DFT results

DFT (PBEsol) gives ordered Ga$_{1.5}$Al$_{0.5}$O$_{3}$ (space group R3) a K$_{0}$ of 225 GPa.
PET-OMat-S (machine-learned potential) predicts that As$_{2}$In$_{6}$P$_{3}$Sb (space group Cm) has a K$_{0}$ of 45 GPa.